{"formula": "Ge₄S₄SeTe", "sg": "P1, No. 1", "xc": "N12", "remark": "doubtful: it relaxed to a cell whose proportions differ from the given one's by over 8%", "enthalpy of formation [eV/atom]": -0.20}
{"formula": "AlNiCu", "sg": "P4mm", "xc": "AM05", "remark": "doubtful: it includes the strain energy of another functional's geometry", "enthalpy of formation [eV/atom]": -0.25}
{"formula": "C₆Cs₂N₆RuZn", "sg": "Fm3̄m, No. 225", "xc": "DFT-PBEsol", "remark": "without LO-TO splitting", "top zone-centre optical mode [cm^-1]": 2195}
{"formula": "La4O4TeS", "sg": "Cmmm", "xc": "DFT (r2SCAN)", "remark": "without LO-TO splitting", "top zone-centre optical mode [cm^-1]": 537}
{"formula": "As₄Cd₂GeSi", "sg": "I4̄, No. 82", "case": "at 3 GPa", "xc": "PET-OMat-S (machine-learned potential)", "lowest optical phonon frequency at Γ (imaginary shown as negative) [cm^-1]": 36.23}
{"formula": "Sc4As3Te", "sg": "Cmmm", "xc": "r2SCAN+SOC", "V/N [Å³/atom]": 21.7}
{"formula": "Cs2PdSe2", "sg": "Immm", "xc": "DFT (r2SCAN)", "V/N [Å³/atom]": 32.8}
{"formula": "wurtzite-derived Mg₂N₃P", "case": "-1% biaxial strain in the (100) plane", "xc": "DFT (r2SCAN)", "static dielectric constant κ": 9.2}
{"formula": "AgLiO₄Rb₂Th", "sg": "Cm, No. 8", "xc": "DFT (r2SCAN)", "calculated minimum direct band gap [eV]": 3.284}
{"formula": "3R-molybdenum(IV) selenide", "case": "+1.2% biaxial strain in the (0001) plane", "xc": "DFT (LDA)", "V/N [Å³/atom]": 19.6}
{"formula": "Al₂CuIr", "sg": "Fm3̄m, No. 225", "xc": "hybrid DFT (HSE06)", "bulk modulus B0 [GPa]": 183}
{"formula": "B3As2Sb", "sg": "Imm2", "case": "+2.4% biaxial strain in the (010) plane, other dimensions held", "xc": "r2SCANh", "calculated bandgap energy [eV]": 1.57}
{"formula": "VWAuPt", "sg": "Pmmm", "xc": "HSE12s", "lowest optical phonon frequency at Γ (imaginary shown as negative) [cm^-1]": 57.70}
{"formula": "Be₅MgS₂Te₄", "sg": "P3m1, No. 156", "xc": "hybrid DFT (HSE06)", "lowest optical phonon frequency at Γ (imaginary shown as negative) [cm^-1]": 32.42}
{"formula": "Hf3TiCN3", "sg": "P3m1", "xc": "DFT-PBEsol", "remark": "without LO-TO splitting", "top zone-centre optical mode [cm^-1]": 714}
{"formula": "RbCdIrBr5Cl", "sg": "P1", "xc": "DFT-PBEsol", "remark": "doubtful", "harmonic mean of the directional hole effective masses [m₀]": 2.260}
{"formula": "Ge₃Si", "sg": "R3m, No. 160", "case": "+3% biaxial strain in the (0001) plane", "xc": "DFT (LDA)", "remark": "without LO-TO splitting", "top zone-centre optical mode [cm^-1]": 384}
{"formula": "AsGa₃InPSb₂", "sg": "Pmm2, No. 25", "case": "-2% uniaxial strain along [001]", "xc": "DFT-PBEsol", "remark": "without LO-TO splitting", "top zone-centre optical mode [cm^-1]": 310}
{"formula": "Sr2Pt2Si3Ge3", "sg": "C2", "xc": "SevenNet-l3i5 (machine-learned potential)", "enthalpy of formation [eV/atom]": -0.64}
{"formula": "strontium monosulfide (SrS)", "sg": "R3m, No. 160", "xc": "hybrid DFT (HSE06)", "a [angstrom]": 4.185, "unit cell dimension c [angstrom]": 21.92, "calculated density [g/cm³]": 3.586, "average nearest-neighbor distance ⟨dNN⟩ [angstrom]": 3.013, "expt.": "SrS (cubic, Fm-3m): density = 3.7 g/cm³ (288 K)"}
{"formula": "hexagonal magnesium diboride", "case": "+1.5% uniaxial strain along [11-20]", "xc": "DFT (r2SCAN)", "lowest optical phonon frequency at Γ (imaginary shown as negative) [cm^-1]": 332.6}
{"formula": "TiNb5W2Al4", "sg": "I4mm", "case": "+3.6% shear strain between [110] and [001]", "xc": "MACE-MPA-0 (machine-learned potential)", "remark": "doubtful: the cells may differ in a second way, such as a distortion that only some of them made, so their differences needn't come from the stated change", "lowest optical phonon frequency at Γ (imaginary shown as negative) [cm^-1]": -39.33}
{"formula": "CaLa2ZrO6", "sg": "R3", "xc": "MACE-MPA-0+D3(BJ) (machine-learned potential)", "remark": "without LO-TO splitting", "top zone-centre optical mode [cm^-1]": 624}
{"formula": "Mo₆NbTa", "sg": "P4/mmm, No. 123", "case": "+2% biaxial strain in the (100) plane", "xc": "DFT (r2SCAN)", "remark": "without LO-TO splitting", "top zone-centre optical mode [cm^-1]": 256}
{"formula": "Co₄MnTi₃", "sg": "Im3̄m, No. 229", "xc": "PET-OMat-S (machine-learned potential)", "longitudinal sound velocity vl (polycrystalline) [km s⁻¹]": 5.973, "transverse sound velocity vt of the polycrystalline aggregate [km s⁻¹]": 3.260, "θD from the mean sound velocity [K]": 461.6}
{"formula": "CGeMo₂", "sg": "R3m, No. 160", "xc": "DFT-PBEsol", "DOS within ~0.2 eV of EF [states/eV per atom]": 0.570, "Fermi-surface average of vF [10⁵ m/s]": 4.583, "polycrystalline shear modulus in the Voigt-Reuss-Hill approximation [GPa]": 81.60, "isotropic Young's modulus in the Voigt–Reuss–Hill (VRH) scheme [GPa]": 218.3, "single-crystal elastic constant C11 [GPa]": 322.5, "single-crystal elastic constant C12 [GPa]": 156.9}
{"formula": "CoBiS", "sg": "Pmn21", "xc": "hybrid DFT (HSE06)", "remark": "without LO-TO splitting", "top zone-centre optical mode [cm^-1]": 341}
{"formula": "I₆SnZr", "sg": "R3̄, No. 148", "xc": "TASK", "calculated bandgap energy [eV]": 1.75}
{"formula": "HfSeTe", "sg": "P3m1, No. 156", "xc": "r2SCAN+D3(BJ)", "lowest optical phonon frequency at Γ (imaginary shown as negative) [cm^-1]": 16.80}
{"formula": "LaPPd", "sg": "F4̄3m, No. 216", "xc": "PET-OMat-S (machine-learned potential)", "lowest optical phonon frequency at Γ (imaginary shown as negative) [cm^-1]": 98.77}
{"formula": "Cu2PbSTeSe", "sg": "P21", "xc": "DFT-PBEsol", "lowest optical phonon frequency at Γ (imaginary shown as negative) [cm^-1]": 17.68}
{"formula": "PdPtTe₂", "sg": "Pmmm, No. 47", "xc": "DFT-PBEsol", "lowest optical phonon frequency at Γ (imaginary shown as negative) [cm^-1]": 74.07}